Ta (bcc) sigma-5 (310)[001] symmetric tilt boundary containing Cu, preferred interstitial site, areal solute density 1/1.04 nm⁻² by r2SCAN meta-GGA (remark: this method missed its lab check) => segregation energy from a substitutional site in bulk Ta (negative if bound) -0.69 eV